Simulation summary

the reaction SiH2F* → SiHF* + H* on W(110) | harmonic transition-state theory on rev-vdW-DF2 (remark: this method missed its lab check on barriers) | log10 of the backward rate constant in site⁻¹ s⁻¹ at 300 °C and unit coverages 9.1
bond-breaking step Si₂H₆* → SiH₃SiH₂* + H* on oxygen-precovered ruthenium (0001), 11.8 O nm⁻², surface cell area 1.02 nm² | harmonic transition-state theory on optB88-vdW//rev-vdW-DF2 (remark: the same calculation in rev-vdW-DF2 missed its lab check on clean surfaces' barriers; it may split as it lands) | 200 °C forward rate constant, log10(k/s⁻¹) 11.0 | 300 °C forward rate constant, log10(k/s⁻¹) 11.2 | 400 °C forward rate constant, log10(k/s⁻¹) 11.4